Computed values

Q: What does GGA-PBEsol give for ordered Hg0.25Zn0.75Te(010) surface in Cm (d_slab = 10.9 Å)?
A: The γ_surf is 0.3 J m⁻².

Q: What does GGA-PBEsol give for the V_Ni⁰ defect (site 1 of 3) in Ni7Fe in P4/mmm (supercell of 32 atoms, under nickel-rich conditions)?
A: The E_form is 1.8 eV.

Task: estimate the MS0 result for Rb2TeSe2(110) surface in Cmc2_1 (d_slab = 6.3 Å).
Answer: electron affinity 1.9 eV

Q: What does r2SCAN+SOC give for HfPo(11-20) surface in P6_3/mmc (d_slab = 9.3 Å) (remark: doubtful: it includes the strain energy of another functional's geometry)?
A: The γ_surf is 0.6 J m⁻².

Task: estimate the SG4 result for ordered Rb0.5K0.5AgTe in P-3m1.
Answer: calculated direct band gap 0.405 eV

Task: estimate the HSE result for a neutral Zr-on-Ti antisite in Hf3ZrTi2N6 in P4/mmm (48-atom cell).
Answer: average DOS within approximately ±0.4 eV of the Fermi level 0.317 states/eV per atom

Q: What does GGA-PBEsol give for the Cl_S defect (site 2 of 7) in SnPt3SeS7 in P1 (sublattice concentration 1/28)?
A: The calculated widest gap in the density of states around EF is 0.565 eV and the calculated highest occupied to lowest unoccupied eigenvalue gap is 0.000 eV.

Q: What does r²SCAN give for ordered Cu4Sn0.5Ge0.5 in P422?
A: The atomic volume is 14 A^3/atom.

Task: estimate the MACE-MPA-0 (machine-learned potential) result for Pd2B(001) surface in Pnnm (d_slab = 6.2 Å).
Answer: γ_surf 1.8 J m⁻²

Task: estimate the HSE result for the As_N defect (site 2 of 2) in orthorhombic beryllium silicon nitride (sublattice concentration 1/32).
Answer: energy of substitution 6.6 eV

Q: What does HSE give for BeZnGe2As4 in I-4?
A: The calculated energy band gap is 1.3 eV.

Task: estimate the GGA-PBEsol result for the In_Cr defect in cubic Laves phase Cr2Nb (sublattice concentration 1/16).
Answer: energy of substitution 1.1 eV

Q: What does optB88-vdW give for the W_Mo defect in MoNbZr in Imma (x_W = 12.5%)?
A: The average DOS within approximately ±0.4 eV of the Fermi level is 1.053 states/eV per atom.

Task: estimate the GGA-PBEsol result for La2Sr(10-10) surface in P-3m1 (d_slab = 9.8 Å).
Answer: vacuum work function 2.9 eV

Task: estimate the LDA result for a neutral In-on-Te antisite in In2TeS in Pmn21 (32-atom cell, from the pure elements) (remark: doubtful: it includes the strain energy of another functional's geometry).
Answer: E_form 1.8 eV

Task: estimate the PET-MAD-S 1.6 (machine-learned potential) result for Li2HgHF6 in C2/m.
Answer: atomic volume 11 A^3/atom